DFT results

At the r2SCAN+rVV10 level, Sc-doped wurtzite GaN with Sc on 50% of cation sites ((0001) film, -1% biaxial strain, one Ga24Sc24N48 SQS, single-domain) shows an electronic (clamped-ion) part of the piezoelectric coefficient e33 of -0.85 C m⁻², an e33^int of 3.11 C m⁻² and an elastic stiffness coefficient C33, clamped-ion contribution of 324 GPa.